{"formula": "Si–H hydrolysis step for Si(SiH3)(OH)2-H in water, facilitated by H3PO4 (silicon cluster model)", "case": "3 further explicit waters, etchant at 1 mol/L, associative path", "xc": "ωB97M-V/SMD//B3LYP-D4", "remark": "this method missed its lab check", "gas-phase electronic component of the free-energy barrier at 25 °C [kJ/mol]": -19.0, "continuum solvation contribution to ΔG‡ at 25 °C [kJ/mol]": 70.8, "ΔZPVE term in ΔG‡ (25 °C) [kJ/mol]": -9.7, "thermal contribution to the activation enthalpy (excluding zero-point energy) at 25 °C [kJ/mol]": -2.6, "−TΔS‡ at 25 °C [kJ/mol]": 55.1}
{"formula": "a-Ga-Zn-O (cation ratio Ga:Zn = 1:1)", "case": "O atom (neighbours Ga at 1.87 Å (which has 5 O), Zn at 1.94 Å (4 O), Ga at 2.07 Å (5 O), Zn at 2.21 Å (5 O)), defect-free, quenched sample 8, 1 eV broadening, energy scale calibrated to ZnO's measured peak", "xc": "r2SCAN with a full core hole", "remark": "such values missed their lab check; a learned potential made the glass", "E_onset (O K-edge, σ = 0.25 Mb) [eV]": 532.34, "normalized first moment of the O K-edge XAS spectrum over 528–548 eV [eV]": 539.11, "O K-edge XAS peak position (1st of 3 peaks) [eV]": 534.4, "energy position of oxygen K-edge XANES peak 2 of 3 [eV]": 539.3, "oxygen K-edge NEXAFS peak position (3rd peak out of 3) [eV]": 541.4}
{"formula": "amorphous In-Ga oxide (In:Ga = 1:5)", "case": "Ga atom (with a share of the trapped electrons; neighbours O at 1.89, 1.89 and 1.92 Å; nearest metal Ga at 2.45 Å; 2.78 Å from the defect) at interstitial H (charge -1; as a hydroxyl; nearest metals Ga at 2.3 Å, Ga at 2.8 Å, Ga at 2.8 Å, Ga at 2.8 Å and Ga at 3.2 Å)", "xc": "DFT (r2SCAN)", "remark": "not checked against measurements; a learned potential made the glass; the structure isn't a minimum in HSE06; metals trap two of the electrons, and in HSE06 such forms are almost never as stable as charge +1; without the cell's charged background, about 0.2 eV higher per unit of positive charge; with the core hole its sign may differ", "initial-state Ga 1s core-level binding energy shift relative to the Ga average in the defect-free film [eV]": -0.50, "Ga 1s BE shift (initial state only, same atom, defective minus pristine) [eV]": -0.47}
{"formula": "unsupported (111) nanosheet comprising 6 cationic layers of orthorhombic Pca21-Hf0.5Zr0.5O2", "case": "polar axis c, Hf and Zr in alternate planes, with 1 × (OH⁻ added on the positive face and H⁺ added on the negative face), doped with 2 Gd for Hf and 1 O vacancy per 45 Å² cell, dopants in the middle layers", "xc": "LDA on r2SCAN+rVV10 geometries", "remark": "not checked against measurements; the doped film is only metastable", "solution energy relative to bixbyite Gd2O3 and monoclinic HfO2 [eV per Gd]": 0.092}